Formula; Space group; Method; Shear modulus [GPa]; Young's modulus [GPa]
MgGeTeO6; P-31c, trigonal; DFT (r2SCAN); 79; 199
Sc2Co3Cu; R-3m; DFT (r2SCAN); 53; 141
gamma-MoNi3; -; DFT (r2SCAN); 98; 260
Ti4VBi2; I4/mcm, tetragonal; DFT (r2SCAN); 42; 105